Simulation summary

Task: estimate the r2SCAN+D3(BJ) result for Al2 Cd2 O5 in Ima2, #46.
Answer: theoretical band gap 1.66 eV

Q: What does HSE06 give for RbKSb2S4 in C2?
A: The energy of formation is -0.80 eV per atom.